| formula | symmetry | case | theory | E(ε) − E(0) [meV per atom] | σ (uniaxial, tension positive) [GPa] |
|---|---|---|---|---|---|
| LuCuO2 | R-3m | -2.4% uniaxial strain along [1-100] | DFT-r2SCAN | 4.694 | -3.875 |